| Formula | Space group | Method | Formation energy [eV per atom] | lab value |
|---|---|---|---|---|
| Sc6GeTe2Se3 | C2/m, #12 | r²SCAN | -1.5 | - |
| SrMg4Zn | Pmma, #51 | r²SCAN | -0.1 | - |
| Li2AgZrF8 | I-4 | r²SCAN | -3.1 | - |
| Fr2CeAgBr6 | Fm-3m | r2SCAN+U | -1.8 | - |
| calcium ferrite | I4_1/amd, #141 | r2SCAN+U | -2.1 | CaFe2O4 (Pnma): formation enthalpy -2.251 eV/atom (298 K) |
| InAm2NbO7 | Imma | r²SCAN | -2.9 | - |
| Ba2SbCl | Pnma, #62 | r2SCAN+rVV10 | -2.0 | - |
| RbTlGe2F6 | C2/c | r²SCAN | -2.4 | - |
| Na2SrPbBr6 | R3, #146 | r2SCAN+rVV10 | -1.7 | - |
| Ba6RhF | C2/m | r2SCAN+rVV10 | -0.8 | - |
| CuV2F12 | P-1 | r2SCAN+U+rVV10 | -2.6 | - |
| MnPd2Cu | Fm-3m, #225 | r²SCAN | -0.3 | - |
| BiAsN | C2/m, #12 | r2SCAN+rVV10 | 0.1 | - |
| Au(SeO3)Br | P-1, #2 | r2SCAN+rVV10 | -0.5 | - |
| YCo3Si2 | Imma, #74 | r²SCAN | -0.6 | - |
| Ra2SrF6 | Immm, #71 | r²SCAN | -4.1 | - |
| CaAg4 | I4/m, #87 | r²SCAN | -0.2 | - |
| Mg17Al11Ge | Cm | r²SCAN | 0.0 | - |
| SmGdV2O8 | I-4m2 | r²SCAN | -3.3 | - |
| Cs5TaO4Cl2 | Amm2, #38 | r2SCAN+rVV10 | -2.4 | - |
| Be3Mn4Si3O12Se | P-43n, #218 | r2SCAN+U | -2.7 | - |
| orthorhombic Fe3B | Pnma | r²SCAN | -0.1 | - |
| Zr2Ni6Ga | P-3m1 | r²SCAN | -0.4 | - |
| B2 ErZn | - | r²SCAN | -0.4 | - |
| Y2Al3Si2 | C2/m | r²SCAN | -0.6 | - |
| Ni3Rh3Se8 | R-3m, #166 | r²SCAN | -0.5 | - |
| CsTiCl5 | Imm2, #44 | r2SCAN+rVV10 | -2.0 | - |
| Cs3AuGe4 | Pmmn | r²SCAN | -0.3 | - |
| Mg6InSn2 | Immm, #71 | r²SCAN | -0.1 | - |
| Fr2CuScCl6 | Fm-3m, #225 | r2SCAN+rVV10 | -2.1 | - |
| AgZrSnS4 | Imma | r²SCAN | -1.0 | - |
| Sc6PdAs2S3 | C2/m | r²SCAN | -1.7 | - |